Computed values

crystal  symmetry  case  theory  result
Ge3Si6C  Cm  -  MACE-MPA-0 (machine-learned potential)  lowest optical phonon at the zone centre (negative if imaginary) 97.06 cm⁻¹
HgZn3STe3  P3m1  -  MACE-MPA-0 (machine-learned potential)  lowest optical phonon at the zone centre (negative if imaginary) 24.71 cm⁻¹
ordered KGe0.5Sn0.5Bi  P3m1  -  DFT (r2SCAN)  lowest optical phonon at the zone centre (negative if imaginary) 27.89 cm⁻¹
TiNbGaAl  Pmmm  +2% biaxial strain in the (100) plane, other dimensions held  PET-OMat-S (machine-learned potential)  lowest optical phonon at the zone centre (negative if imaginary) 149.5 cm⁻¹
MgO  P6_3mc  -  DFT (r2SCAN)  lowest optical phonon at the zone centre (negative if imaginary) 49.24 cm⁻¹
LiLaO2  R-3m  -  WC  lowest optical phonon at the zone centre (negative if imaginary) 167.8 cm⁻¹
AuAg2In  Pmmm  -  DFT (PBEsol)  lowest optical phonon at the zone centre (negative if imaginary) 76.08 cm⁻¹; resistivity from phonons at 300 K (in the basal plane) 5.655 μΩ cm; resistivity from phonons at 300 K (along c) 6.409 μΩ cm; electron-phonon coupling constant λ 0.344; electrons' mean free path at 300 K 16.22 nm
ScZrRuCo  P4mm  -  optPBE-vdW  lowest optical phonon at the zone centre (negative if imaginary) 115.4 cm⁻¹
Pb2InO3F  P4/nmm  -  hybrid DFT (HSE06)  lowest optical phonon at the zone centre (negative if imaginary) -133.3 cm⁻¹
ordered Cd0.8Hg0.2S0.8Te0.2  Imm2  -1% biaxial strain in the (001) plane  DFT (PBEsol)  lowest optical phonon at the zone centre (negative if imaginary) 26.51 cm⁻¹
D022 Pd3In  -  +2% biaxial strain in the (110) plane  DFT (PBEsol)  lowest optical phonon at the zone centre (negative if imaginary) 129.8 cm⁻¹
CO2  Pnma  at 2 GPa  HSE06+D3  lowest optical phonon at the zone centre (negative if imaginary) 56.13 cm⁻¹
Na2TlCl3  Immm  -  DFT (r2SCAN)  lowest optical phonon at the zone centre (negative if imaginary) 12.57 cm⁻¹; mean electronic relative permittivity 3.049; long-wavelength refractive index (mean over directions) 1.746
HfZrNiS4  Cm  +2% biaxial strain in the (001) plane  DFT (PBEsol)  lowest optical phonon at the zone centre (negative if imaginary) 98.60 cm⁻¹
pyrite-type SiO2  -  at 6 GPa  hybrid DFT (HSE06)  lowest optical phonon at the zone centre (negative if imaginary) 348.2 cm⁻¹
Ge6SiC  P3m1  -  DFT (PBEsol)  lowest optical phonon at the zone centre (negative if imaginary) 50.52 cm⁻¹